Calculated properties

Compound  Space group  System  Method  Remark  Result
a free-standing (110) film of 6 cation layers cut from rutile (P42/mnm) TiO2  -  2×1 cell, bare, doped with 2 N for O and 1 O vacancy per 38 Å² cell, dopants in the outermost cation layer  one-shot HSE06 on r2SCAN+rVV10 orbitals and geometries  not checked against measurements; one-shot gaps come out too wide in this compound; the k-mesh can miss a band edge  electron affinity (face near the dopants) 3.57 eV; electron affinity (far face) 4.38 eV; theoretical band gap (counting any surface states) 3.51 eV
Cu  Fm-3m  adsorbed atomic I on the (111) surface, unreconstructed, with the A step (close-packed, with a square microfacet), on the vicinal (557) surface with terraces 12.4 Å wide, one I per 7.6 Å of step, with I at the step, in an hcp hollow, bonded to 2 Cu of the step's edge and 1 Cu of the terrace  PBEsol  not checked against measurements  energy relative to its best terrace site -0.23 eV
wurtzite indium nitride  -  indium-site yttrium, neutral defects, 1 × 10²⁰ cm⁻³, directionally averaged  PBEsol (partly with r2SCAN force constants) + T-matrix and Boltzmann transport  the same calculation in r2SCAN missed its lab check; the host's gap nearly or wholly closes in this functional  lattice thermal conductivity at 200 K 127 W/(m K); lattice thermal conductivity at 400 K 61.6 W/(m K); lattice thermal conductivity at 600 K 39.4 W/(m K)
Si-O bond cleavage of cluster Si(C6H5)(OH)2-OSiH3 (modelling a low-k film or a silane monolayer) by aqueous H3PO4  -  3 extra explicit H2O, [etchant] = 1 M, associative pathway  ωB97M-V/C-PCM//B3LYP-D4  this method missed its lab check; the change with temperature is unreliable  log10 of the Eyring rate per bond in s⁻¹ (80 °C, 1 mol/L of etchant) 0.5; log10 of the Eyring rate per bond in s⁻¹ (160 °C, 1 mol/L of etchant) 0.8
a-InZnO (In:Zn = 1:2)  -  H atom (of a hydroxyl; nearest O at 0.973 and 1.93 Å; its O has In at 2.22 Å (which has 6 O), In at 2.26 Å (6 O), Zn at 2.29 Å (5 O)) at interstitial H (charge +1; as a hydroxyl; nearest metals Zn at 2.3 Å, Zn at 2.5 Å, In at 2.7 Å, In at 2.7 Å and In at 2.7 Å)  r2SCAN  such values missed their lab check, which had only other elements; a learned potential made the glass  quadrupole coupling C_Q of ²H 0.270 MHz; field-gradient asymmetry η 0.07
aqueous conversion of [Hf(C6H12NO3)(OH)(H2O)2] (capped octahedral, singlet, ligand bound by 3 alcohol O and 1 amine N) to [Hf(C6H12NO3)(OH)(H2O)] (octahedral, singlet, ligand bound by 3 alcohol O and 1 amine N)  -  balanced by liquid water; ligand, in any protonation state: triethanolamine  PBE0-D3(BJ)/SMD//B3LYP-D4 with no outer waters  not checked against measurements  standard Gibbs energy change at 25 °C -6.2 kJ/mol
diamond cubic silicon  Fd-3m  indium–lithium defect pair (In_Si–Li_i), charge 0, C3v symmetry, atom: the defect's Li, with 9 Si and 1 In as neighbours  RPBE at r2SCAN's lattice  -  single-atom (Einstein) wavenumber (stiffest axis, with all other atoms held, 64-site cell, one k-point) 410 cm-1
HZO (HfZrO4)  P21  zirconium-site rhenium, ordered alloy, chemical potentials referenced to the elemental phases  r2SCAN with HSE06 band edges  not checked against measurements  formation energy with Fermi level in mid gap 7.52 eV; most stable charge with Fermi level in mid gap 1 e
orthorhombic dinickel silicide (Ni2Si)  Pnma  isolated [010] wire in vacuum, 1.05 nm in diameter,, wire stoichiometry Ni20Si10, 30 atoms in the 1D unit cell, temperature 300 K, axial current flow  RPBE on rescaled r2SCAN geometries  not checked against measurements; functionals differ widely on its moments; its moments gain little, and may vanish with more k-points  ballistic conductance 6.74 G₀; ballistic conductance per cross-sectional area 0.581 ×10¹⁵ S/m²; ratio to the bulk's ballistic conductance per area 0.901; ratio to the bulk's conductivity (at the same constant relaxation time) 0.579
the gas-phase ion-pair formation e⁻ + WCl5(NHtBu) → WCl5⁻ + NHtBu⁺ (rearranged) + e⁻  -  -  ωB97M-V//ωB97X-D3(BJ)  not checked against measurements; far from the other functionals  thermochemical threshold energy at 0 K 3.33 eV
PtAl2  Fm-3m  S migration by the interstitial mechanism, at rest S takes a site of Pt and pushes that atom out, under 1 bar each of H2S and H2, as if the solution stayed dilute and no compound formed  RPBE + harmonic transition-state theory on rescaled r2SCAN geometries and vibrations  not checked against measurements; the lowest interstitial has a host atom off its site, which may take a high barrier to reach; in the undisturbed crystal it would dissolve less, bind to vacancies much more strongly and perhaps move faster  log10 of the permeability in atoms/(m s) (100 °C) -11.5; log10 of the permeability in atoms/(m s) (400 °C) 2.6; log10 of the permeability in atoms/(m s) (800 °C) 9.2
freestanding ZrO2 membrane with (001) faces and 6 cation layers, derived from the monoclinic P21/c polymorph  -  2×1 lateral cell (54 Å²), no adsorbates, 1 substitutional Y at Zr sites and 1 H_i, dopants in cation layer 1 from the surface  LDA on r2SCAN+rVV10 geometries  the same calculation in r2SCAN+rVV10 missed its lab check  segregation energy from the film's middle (negative if favorable) -1.258 eV per Y
polar Pca2_1 Hf0.5Zr0.5O2(001) slab between the Ti faces of two TiN(111) electrodes shorted together  -  thickness 8 cation planes, ordered alloy, NaCl-type TiN strained to the film, abrupt single-domain model, cubic fluorite as the polarization reference, top interface with 1/6 additional O per outermost cation, polarization down (away from the top)  PBEsol with a finer k-mesh on r2SCAN+rVV10 geometries  the same calculation in HSE06 missed its lab check; the film became distorted at an interface  electron barrier (interface that the polarization points away from) 0.73 eV; electron barrier (interface that the polarization points toward) 0.33 eV
cubic gallium phosphide (GaP)  F-43m  C_P at the Ga-core Lomer edge dislocation, Burgers vector 1/2⟨110⟩, line along ⟨110⟩, glide plane (001), core structure: 5/7 ring, one defect per 15.4 Å of line  r2SCAN  the crystal between the cell's cores is strongly sheared  distance from C to its nearest atom (in the bulk, charge -1) 2.03 Å; Löwdin charge of C (in the bulk, charge -1) -0.76 e
bilayer of a-Al2O3 on top of a-In3GaZn2O8  -  O atom (bonded to 1 Zn at 1.92 Å and 2 In at 2.03 to 2.12 Å; 2.9 Å from the defect's centre; 5.9 Å into the amorphous In3GaZn2O8 from the interface) at an O vacancy with added N (charge +1; 7.0 Å into the amorphous In3GaZn2O8 from the interface) in a stack  PBEsol ΔSCF on HSE06 geometries  atoms' shifts narrowly missed their lab check; one small model of the interface; includes a wider rearrangement of the stack  core-level O 1s binding-energy shift (relative to the mean line inside the amorphous In3GaZn2O8 without the defect) -0.21 eV; initial-state part of the O 1s shift (relative to the mean line inside the amorphous In3GaZn2O8 without the defect) -0.20 eV; final-state (screening) part of the O 1s shift (relative to the mean line inside the amorphous In3GaZn2O8 without the defect) -0.01 eV
layered hexagonal GaN co-doped with 16.7 cat% Zn and 16.7 cat% Si, held flat  -  Ga32Zn8Si8N48 SQS supercell, one configuration, coherent with wurtzite (0001) at -2% biaxial strain  r2SCAN+rVV10  -  effective coordination number of Ga 3.1; mean bond length of Ga 1.834 Å; effective coordination number of Zn 3.0; mean bond length of Zn 1.888 Å; effective coordination number of Si 3.6; mean bond length of Si 1.718 Å